Calculated properties

Within r2SCAN+SOC, the (010) surface of Mg2ZrIr3 in Cmmm (20.1 Å film) is found to have a work function Φ of 4.48 eV.
Within HSE06, the (11-20) surface of Au3In3BiSb2 in P3m1 (4.6 Å film) is found to have a work function Φ of 4.33 eV.
Within HISS, the CuNi3(010) surface in C2/m, No. 12 (3.7 Å thin film) (remark: doubtful) is found to have a work function Φ of 4.20 eV.
Within PBEsol, the (10-10) surface of Hf6AgSb2 in P-62m (20.0 Å film) is found to have a work function Φ of 4.06 eV.